We ran transition-state theory on rev-vdW-DF2//r²SCAN+rVV10 on GaCl3 adsorbed on a full inhibitor layer of aniline (bound by aniline + OH* → C6H6N* + H2O; 4.2 per nm²), less one molecule per cell, on amorphous HfO2 with 6.7 OH per nm² (1.19 nm² cell) (remark: not checked against measurements; one patch of a glass that a learned potential made; with estimated vibrations) and found that its Arrhenius activation energy of molecular desorption at 250 °C is 1.00 eV, its log10[k_des,mol (s⁻¹)] at 150 °C is 6.0, its log10[k_des,mol (s⁻¹)] at 250 °C is 8.3 and its log10[k_des,mol (s⁻¹)] at 350 °C is 9.8.